ωB97M-V//r2SCAN+rVV10 run on β-Si3N4(0001) with surface densities of 6.0 NH2/nm² and 6.0 NH/nm², etch step (*N)SiF3 + HF(g) → *NH + SiF4(g) (HF breaking the last Si-N back bond; once the site has reacted with 2 HF; the site also has a dative bond), 1.50 nm² cell (remark: r2SCAN+rVV10 missed its lab check on barriers; a higher saddle may lie on the way; other bonds change too; the by-product is still bonded; the reference surface relaxed to a lower form; the saddle covers only a later part of the step; the saddle covers only part of the step) finished: backward barrier from the adsorbed product state = 1.63 eV
HSE06-D3(BJ)//r2SCAN+rVV10 run on hydroxylated α-Al2O3(0001), with 15.3 bridging OH per nm², reaction O-H* + O-AlH2(NEtMe2)* → (O)2AlH(NEtMe2)* + H2 (later ligand exchange; following O-H* + AlH3(NEtMe2) → O-AlH2(NEtMe2)* + H2; the grafted Al is bonded to one O and one OH of the surface), 1.37 nm² cell (remark: r2SCAN+rVV10 missed its lab check on barriers; the product probably has a lower form) finished: backward activation energy from the adsorbed product complex = 0.96 eV
HSE06 hybrid DFT run on V_O near the orthorhombic HfO2(100)/amorphous SiO2 interface, 5.0 Å into the amorphous SiO2 from interface 1, total charge 0, reaction: Si-Si + a free H atom → Si• + H-Si, or a bridge of H (remark: one path at one site in one model; an end point may not be fully relaxed; may include a change elsewhere in the stack; more than one step, with one saddle converged; the path dips below its end; not checked against measurements) finished: reverse reaction barrier = 1.32 eV
HSE06-D3(BJ)//r2SCAN+rVV10 run on fluorinated m-ZrO2(-111) at 18.0 F/nm², etch step HF(g) → F (on 1 Zr) + H (on 1 O), with the surface's Zr-F and Zr-F formed, and O-Zr and Zr-F parted (HF splitting its H-F bond, starting over Zr and O), 1.33 nm² cell (remark: not checked against measurements; a higher saddle may lie on the way; the saddle covers only a later part of the step; the saddle covers only part of the step; the surface is metastable, as it has a lower form) finished: reverse barrier height = 0.26 eV